Simulation summary

- ordered Cs0.5K0.5Br (P4/mmm): SevenNet-l3i5 (machine-learned potential) (remark: doubtful: the cell and its end members may not have kept one structure) ΔH_mix relative to KBr (Pm-3m) and CsBr (Pm-3m) 21.72 meV/atom